Computed values

Calculations on InSnCu2 in P-3m1 (P-3m1 order with 25% unlike pairs) with r2SCAN+SOC (remark: doubtful: it includes the strain energy of another functional's geometry) yield a formation enthalpy of 0.0 eV/atom.